Hg2SnBr2 (#166) / r2SCAN with spin–orbit coupling / r²SCAN energy gap with spin-orbit interaction 1.14 eV
ScNbIr2Sb2 (#31) / r2SCAN with spin–orbit coupling / r²SCAN energy gap with spin-orbit interaction 0.54 eV
ordered Mg0.5Zn0.5Se (#33) / r2SCAN with spin–orbit coupling / r²SCAN energy gap with spin-orbit interaction 2.59 eV
ScHBr2 (#194) / r2SCAN with spin–orbit coupling / r²SCAN energy gap with spin-orbit interaction 2.83 eV